Simulation summary

VMo2Tc in No. 225 by r2SCAN → B0 268 GPa
TiPd5Hg2 in No. 139 by r2SCAN → B0 148 GPa
CoPdO2 delafossite by r2SCAN → enthalpy of formation -1.07 eV atom⁻¹
WTeSe in P-3m1, (0001) surface by r2SCAN+rVV10 → VBM depth below vacuum 5.47 eV
Ti6Si2B in No. 189 by r2SCAN → spin polarization of the current (negative for minority spin) 0.00 %, smallest principal plasma frequency 1.86 eV, intraband plasma frequency maximised over crystal directions 4.47 eV, ρλ product 17.6 10⁻¹⁶ Ω m², best-axis resistivity scaling figure of merit ρ0 × λ 8.0 10⁻¹⁶ Ω m², ρλ figure of merit along the least favorable axis 44.0 10⁻¹⁶ Ω m²
La4In3 in No. 139 by r2SCAN → width of the photon-energy range with indefinite permittivity 0.00 eV, CIELAB chroma 3, lightness L* 82, a* -1, colour coordinate b* 3, smallest eigenvalue of the plasma frequency tensor 1.64 eV
Be2PdS3 in No. 115, temperature: 300 by Boltzmann equation in PET-MAD, on a structure that the potential relaxed and DFT didn't → fractional contribution of the wave-like channel to κph at T = 300 K from the BTE using a machine-learning potential (MLP) 0.22 %, proportion of heat-carrying phonon scattering due to 4-phonon interactions at 300 K (Peierls-Boltzmann equation, machine-learning force field) 4.9 %, phonon MFP at 50% of cumulative κL at 300 K from the Boltzmann transport equation with an MLIP 91.6 nm, MLIP lattice thermal conductivity in the a direction at 300 K from the phonon BTE 53.67 W/m-K, MLIP-based phonon thermal conductivity in the b direction at 300 K from Boltzmann transport theory 53.67 W/m-K, phonon thermal conductivity along the c axis at 300 K from the BTE with an ML potential 14.03 W/m-K
TlAgS2 in No. 122, temperature: 300 by Boltzmann equation in PET-MAD, on a structure that the potential relaxed and DFT didn't → fractional contribution of the wave-like channel to κph at T = 300 K from the BTE using a machine-learning potential (MLP) 8.05 %, proportion of heat-carrying phonon scattering due to 4-phonon interactions at 300 K (Peierls-Boltzmann equation, machine-learning force field) 39.4 %, phonon MFP at 50% of cumulative κL at 300 K from the Boltzmann transport equation with an MLIP 31.2 nm, MLIP lattice thermal conductivity in the a direction at 300 K from the phonon BTE 1.21 W/m-K, MLIP-based phonon thermal conductivity in the b direction at 300 K from Boltzmann transport theory 1.21 W/m-K, phonon thermal conductivity along the c axis at 300 K from the BTE with an ML potential 1.44 W/m-K